Computed values

PbBa8P4 [I-4] | r²SCAN | largest atomic moment: 0.34 μB | magnetisation: 0.05 T | size of the spin polarisation at Fermi level: 100 %
CuLiKF5 [Amm2] | HSE | largest atomic moment: 1.27 μB | magnetisation: 0.00 T
V3S8 [P-3m1] | r²SCAN (remark: the magnetic order is undecided) | largest atomic moment: 0.34 μB | magnetisation: 0.05 T | size of the spin polarisation at Fermi level: 5 % | lead of parallel spins over the best other order: -0.3 meV per magnetic atom
BeLaSi [P-6m2] | r²SCAN | largest atomic moment: 0.20 μB | magnetisation: 0.14 T | size of the spin polarisation at Fermi level: 28 % | lead of parallel spins over the best other order: 66 meV per magnetic atom